{"compound": "MAX-phase GaTi2C", "method": "r2SCAN", "linear strain along a (%) per 1% increase in volume": 0.31, "linear strain along c (%) per 1% increase in volume": 0.37}
{"compound": "CuAu-I-type IrMn", "method": "r2SCAN", "linear strain along a (%) per 1% increase in volume": 0.33, "linear strain along c (%) per 1% increase in volume": 0.34}